Computed values

We ran HSE06 hybrid DFT on HfNiSi₃ in P2/m, no. 10 (+1.6% (100) biaxial strain, out-of-plane dimension fixed) and found that its calculated band gap is 0.0 eV.
We ran LAK on La2Mo2C3 in C2/m (-1.5% biaxial strain in the (100) plane) (remark: doubtful: the average over energy may be far from the value at the Fermi level itself, and can even change the other way) and found that its density of states within about 0.2 eV of the Fermi level is 0.379 states/eV per atom.
We ran OFR2 on PPt₅Ti in P4/mmm, no. 123 (under biaxial strain of +2% in the (001) plane) and found that its density of states within about 0.2 eV of the Fermi level is 0.647 states/eV per atom, its energy relative to the unstrained cell is 11.28 meV/atom and its mean in-plane stress, positive in tension is 5.642 GPa.
We ran rev-vdW-DF2 on I₇Nb₃Te in P3m1, no. 156 (uniaxial strain ε = -0.8% along [112̄0]) and found that its electron effective mass is 0.77 electron masses.
We ran DFT-LDA on GePd₃RuSi₃ in R3, no. 146 (remark: doubtful: it includes the strain energy of another functional's geometry) and found that its formation energy is -0.5 eV per atom.
When AgAlMg₂S₄ in Aem2, no. 39 is calculated with PET-MAD-S 1.6 (machine-learned potential), the volume is 22 Å³ per atom.
We ran SevenNet-0 (machine-learned potential) on ZrMn6GaSi5 in P-6m2 and found that its volume is 13 Å³ per atom.
We ran DFT (PBEsol) on Ca₂O₄Pb in I4/mmm, no. 139 and found that its lowest optical phonon at the zone centre (negative if imaginary) is -142.2 cm⁻¹, its mean electronic relative permittivity is 4.606 and its long-wavelength refractive index (mean over directions) is 2.146.